Calculated properties

α-quartz SiO2 [P3221], interstitial Ir, net spin 0 μB at charge +3 and 1 μB at charge +2, in a metastable form at charge +2; HISS (remark: a lower electronic state was found; an unsure charge correction; such values missed their lab check); vertical luminescence energy for conduction-band electron capture, initial defect charge +3: 6.25 eV; E_opt (vertical), hole photoionization to the valence band from charge +3: 2.72 eV
Si2 adsorbed on Si-terminated PtSi(011) (axes b < a < c); RPBE//rev-vdW-DF2 (remark: the same calculation in rev-vdW-DF2 missed its lab check); formation energy referenced to gas-phase SiH4 and H2: 0.36 eV